Calculated properties

According to HSE06 ΔSCF on r2SCAN+rVV10 geometries, an In atom (in C2H6In; bonded to 2 C, and to 2 O of the surface) of reacted InMe3 (split into C2H6In (on O) and CH3 (on Ge)) on Ge(100)-(2×1) with one OH and one H coadsorbed on each dimer in a non-alternating arrangement along the row (0.78 nm⁻² coverage) (remark: its lab check passed, but had no case like this; its calibration, in a metal, may not carry over; other products may be lower) has a core-level In 3d5/2 binding energy (from the vacuum level of the adsorbate-free surface, calibrated to one measured line) of 449.59 eV.
According to PBEsol ΔSCF on r2SCAN geometries, Ge on P's site in zinc-blende GaP (space group F-43m) (charge -1, atom: Ga with 1 Ge at 2.37 Å and 3 P at 2.37 Å, 2.4 Å from the defect) (remark: such values missed their lab check, which had only other elements; one k-point can split like atoms by about 0.3 eV) has a core-level Ga 2p binding-energy shift (relative to the perfect crystal) of -0.68 eV.
At the DFT (PBEsol) level, polar orthorhombic (Pca21) ZrO2 with La on 6.25% of the cation sites, Sc on 6.25% of the cation sites and compensating vacancies on 3.12% of the O sites (stress-free, one quasi-random Zr28La2Sc2O62 cell, single domain, axis 1 the long one and 3 along the polarization as counted from fluorite) (remark: not checked against measurements; a more distorted form of the stress-free polar phase is lower) shows a piezoelectric constant d33 of -2.4 pm/V, a piezoelectric constant d31 of -0.4 pm/V, a piezoelectric constant d32 of -3.4 pm/V, a piezoelectric constant d15 of -1.3 pm/V, a piezoelectric constant d24 of 9.9 pm/V and a piezoelectric constant d33,f of a clamped film (along c) of -3.76 pm/V.
At the RPBE//r2SCAN+rVV10 level, the reaction P(SiH3)3(g) + Cl* → P(SiH3)2* + SiH3Cl(g) (exchange with a surface group; the two bonds swap partners) at a surface Si atom on Si(001)-2×1 with Cl termination (simulation cell of area 2.36 nm²) (remark: not checked against measurements; includes a rearrangement after desorption) shows an overall barrier (largest rise from any state to a later one, desorption included) of 2.93 eV.
According to PBEsol on HSE06 geometries, Ca on Si's site in 4H-SiC (space group P63mc) (4H polytype, charge 0, spin 1, on the quasi-cubic site of Si, about Cs symmetry) (remark: such values missed their lab check; not corrected for spin contamination) has a zero-field splitting D (spin-spin part only) of 1261 MHz and a size of the zero-field splitting E (spin-spin part only) of 339 MHz.
At the r2SCAN+rVV10 level, the removal of one surface atom as Au(g) on initially clean Au(100) after adsorption of 5.9 Cl atoms per nm² (cell area 1.34 nm²) (remark: not checked against measurements; an upper bound) shows a removal energy (at the easiest site found, with any ligands taken from the surface) of 4.12 eV.
According to r2SCAN meta-GGA, bulk AlSb (F-43m) in which Cd substitutes for 6.25% of the Al (N_Cd = 1.1×10²¹ cm⁻³) (regular array of uncharged dopant atoms, r2SCAN+rVV10-optimized cell of the undoped host, spin-orbit effects omitted) (remark: the same calculation in HSE06 missed its lab check) has an optical effective mass (undoped host with as many holes in rigid bands) of 0.443 m_e and a unscreened plasma energy (undoped host with as many holes in rigid bands) of 1.83 eV.
According to r2SCAN+rVV10//rev-vdW-DF2, an adlayer of atomic Al on Rh(100) (1.16 nm² cell) (remark: not checked against measurements) has a mean formation energy per adsorbate (12.0 per nm², against Al(s)) of -1.63 eV and a mean formation energy per adsorbate (13.8 per nm², against Al(s)) of -1.52 eV.
At the LAK ΔSCF on r2SCAN geometries level, a Ga atom (with a share of the trapped electrons; neighbours O at 1.85, 1.87 and 2.02 Å; nearest metal Ga at 2.55 Å; 1.7 Å from the defect) at an O vacancy (charge 0; the missing O was bonded to 2 Ga and 1 Zn; nearest metals Ga at 1.5 Å, Ga at 1.7 Å, Ga at 3.5 Å, Ga at 3.6 Å and Zn at 3.6 Å) in amorphous Ga-Zn oxide (Ga:Zn = 1:1) (remark: not checked against measurements; a learned potential made the glass; includes a lasting rearrangement of the glass) shows a core-level Ga 2p binding-energy shift (relative to its element's mean in the defect-free film) of 0.13 eV.
At the optB88-vdW//rev-vdW-DF2 level, Al(N(CH3)2)2(acac) adsorbed on Al-terminated Ni2Al3(10-11) (acac: acetylacetonate) (remark: the same calculation in rev-vdW-DF2 missed its lab check) shows an adsorption energy (negative if bound) of -3.73 eV and a formation energy (against Al(s), CH4(g), H2O(g), NH3(g) and H2(g)) of 2.60 eV.
At the PBEsol ΔSCF on HSE06 geometries level, a Si atom (bonded to 3 N at 1.73 to 1.77 Å and 1 Si at 2.64 Å; 1.3 Å from the defect's centre; 3.3 Å into the amorphous Si3N4 from the interface at the N face (000-1) of Al0.25Ga0.75N) at an N vacancy (charge -1; 4.0 Å into the amorphous Si3N4 from the interface at the N face (000-1) of Al0.25Ga0.75N) in a stack of Si3N4 on polar Al0.25Ga0.75N surfaces (remark: atoms' shifts narrowly missed their lab check; one small model of the interface; a bond of the stack has broken; the frozen core made Si's shifts 12% too large in test molecules) shows a core-level Si 2p binding-energy shift (relative to the same atom without the defect) of -0.55 eV, an initial-state part of the Si 2p shift (relative to the same atom without the defect) of -0.06 eV and a final-state (screening) part of the Si 2p shift (relative to the same atom without the defect) of -0.49 eV.
At the r2SCAN meta-GGA level, SiO2 (space group P41212, no. 92) (α-cristobalite, shear on (011) along [100], other stresses relaxed) shows a strain normal to the plane (at 21% shear strain) of -2.1 %, a strain normal to the plane (at 24.5% shear strain) of -2.9 %, a strain normal to the plane (at 28% shear strain) of -3.8 %, a strain normal to the plane (at 31.5% shear strain) of -4.8 %, a strain normal to the plane (at 35% shear strain) of -5.7 % and a strain normal to the plane (at 38.5% shear strain) of -6.7 %.